Simulation summary

transition-state theory on rev-vdW-DF2//r²SCAN+rVV10 predicts that the reaction [C4H7O]* + MoO2Cl2 → Cl* + [C4H7O]MoO2Cl* at a full inhibitor layer of butanal (bound by butanal → C4H7O* + ½ H2; 6.1 per nm²), less one molecule per cell, on pristine Co(0001) (A = 1.47 nm², P = 10 Pa) (remark: not checked against measurements; from a constrained structure, not a true saddle; the product can fall back, so it assumes a further step that takes 1 s; the reference layer relaxed to a lower form; the top may be a constrained point on the way into the layer; with estimated vibrations) has a log10 of the net rate per site in s⁻¹, ignoring competing reactions (250 °C) of -3.1, a log10 of the net rate per site in s⁻¹, ignoring competing reactions (400 °C) of -5.4 and a log10 of the net rate per site in s⁻¹, ignoring competing reactions (550 °C) of -6.8.
transition-state theory on ωB97M-V//r²SCAN+rVV10 gives the reaction C4H9S* + H* → BuSH at a full inhibitor layer of butanethiol (bound by BuSH + NH2* → C4H9S* + NH3; 3.8 per nm²) on aminated monoclinic HfO2(001), with 3.8 bridging NH2 and 3.8 bridging OH per nm² (1.06 nm² cell) (remark: r2SCAN+rVV10 missed its lab check on layers' densities and losses; a lower path may exist; the slab has a lower form) a log10 of the net rate per site in s⁻¹, ignoring competing reactions (150 °C) of -2.7, a log10 of the net rate per site in s⁻¹, ignoring competing reactions (250 °C) of 1.4, a log10 of the net rate per site in s⁻¹, ignoring competing reactions (350 °C) of 4.0 and a log10 of the net rate per site in s⁻¹, ignoring competing reactions (450 °C) of 5.5.
transition-state theory on r²SCAN+rVV10 predicts that the reaction Ru(EtCp)2 → C14H17Ru* + H* (by C-H scission; Ru(EtCp)2 = bis(ethylcyclopentadienyl)ruthenium) at a full inhibitor layer of 1-hexene (bound by BuCHCH2 → C6H11* + ½ H2; 2.7 per nm²), less one molecule per cell, on pristine Cu(111) (A = 1.48 nm², P = 10 Pa) (remark: not checked against measurements; an unconfirmed saddle; assumes that the H is carried off; with estimated vibrations) has a log10 of the net rate per site in s⁻¹, ignoring competing reactions (150 °C) of 0.0, a log10 of the net rate per site in s⁻¹, ignoring competing reactions (250 °C) of 0.0 and a log10 of the net rate per site in s⁻¹, ignoring competing reactions (350 °C) of -0.1.
transition-state theory on r²SCAN+rVV10 predicts that the reaction [C3H4F3S]* + Hf(NMe2)4 → NMe2* + [C3H4F3S]Hf(NMe2)3 (Hf(NMe2)4 = tetrakis(dimethylamido)hafnium) at a full inhibitor layer of CF3C2H4SH (bound by CF3C2H4SH → C3H4SF3* + ½ H2; 6.1 per nm²) on bare W(110) (1.48 nm² cell, gas at 10 Pa) (remark: not checked against measurements; an inhibitor lifts off the surface, over an unknown barrier; from a constrained structure, not a true saddle; the final products' energy is unknown; with estimated vibrations) has a log10 of the net rate per site in s⁻¹, ignoring competing reactions (150 °C) of -116.8, a log10 of the net rate per site in s⁻¹, ignoring competing reactions (250 °C) of -95.8 and a log10 of the net rate per site in s⁻¹, ignoring competing reactions (350 °C) of -81.5.
transition-state theory on r²SCAN+rVV10 predicts that the reaction Ru(EtCp)(NC4H4) → C11H12NRu* + H* (by C-H scission; Ru(EtCp)(NC4H4) = (ethylcyclopentadienyl)(pyrrolyl)ruthenium) on pristine Pt(111) (A = 1.07 nm², P = 10 Pa) (remark: this method missed its lab check on sticking probabilities; a lower, reacted state exists; its electronic state is in doubt) has a log10 of the net rate per site in s⁻¹, ignoring competing reactions (150 °C) of 4.2, a log10 of the net rate per site in s⁻¹, ignoring competing reactions (250 °C) of 4.2, a log10 of the net rate per site in s⁻¹, ignoring competing reactions (350 °C) of 4.1 and a log10 of the net rate per site in s⁻¹, ignoring competing reactions (450 °C) of 4.1.
transition-state theory on r²SCAN+rVV10 predicts that the reaction Hf(NEtMe)4 → Hf(NEtMe)3* + NEtMe* (Hf(NEtMe)4 = tetrakis(ethylmethylamido)hafnium) on bare WC(0001), ending in W (0.88 nm² cell, gas at 10 Pa) (remark: this method missed its lab check on sticking probabilities; a lower, reacted state exists; crowded by its periodic images; the product can fall back, so it assumes a further step that takes 1 s; with estimated vibrations) has a log10 of the net rate per site in s⁻¹, ignoring competing reactions (150 °C) of -8.0, a log10 of the net rate per site in s⁻¹, ignoring competing reactions (250 °C) of -6.7, a log10 of the net rate per site in s⁻¹, ignoring competing reactions (350 °C) of -5.8 and a log10 of the net rate per site in s⁻¹, ignoring competing reactions (450 °C) of -5.1.
transition-state theory on optB88-vdW//r²SCAN+rVV10 predicts that the reaction O-H* + RuCpEt(CO)2 → O-RuEt(CO)2* + CpH (RuCpEt(CO)2 = dicarbonyl(cyclopentadienyl)(ethyl)ruthenium) at a full inhibitor layer of bis(dimethylamino)dimethylsilane (bound by SiMe2(NMe2)2 + H* → SiC4H12N* + C2H7N; 2.1 per nm²) on a-SiO<sub>2</sub> (4.1 OH/nm²) (A = 1.45 nm², P = 10 Pa) (remark: not checked against measurements; an unconfirmed saddle; one patch of a glass that a learned potential made; the separated products may be too high; the slab has a lower form; with estimated vibrations) has a log10 of the net rate per site in s⁻¹, ignoring competing reactions (150 °C) of -17.5, a log10 of the net rate per site in s⁻¹, ignoring competing reactions (250 °C) of -14.6 and a log10 of the net rate per site in s⁻¹, ignoring competing reactions (350 °C) of -12.5.
transition-state theory on rev-vdW-DF2//r²SCAN+rVV10 gives the reaction C4H10O3P* + H2 → BuPO3H2 + H* at a full inhibitor layer of butylphosphonic acid (bound by BuPO3H2 + OH* → PC4H10O3* + H2O; 3.4 per nm²) on a-MoO<sub>3</sub> with 4.1 OH/nm² (Mo native oxide model) (A = 1.46 nm², P = 10 Pa) (remark: r2SCAN+rVV10 missed its lab check on layers' densities and losses; an upper limit; from a constrained structure, not a true saddle; one patch of a glass that a learned potential made; the reference surface relaxed to a lower form; with estimated vibrations) a log10 of the net rate per site in s⁻¹, ignoring competing reactions (150 °C) of -12.4, a log10 of the net rate per site in s⁻¹, ignoring competing reactions (250 °C) of -9.2, a log10 of the net rate per site in s⁻¹, ignoring competing reactions (350 °C) of -7.1 and a log10 of the net rate per site in s⁻¹, ignoring competing reactions (450 °C) of -5.5.